DFT results

MACE-MPA-0 (machine-learned potential) run on ZnSnO2 (I4mm) finished: volume = 16.4 Å³/atom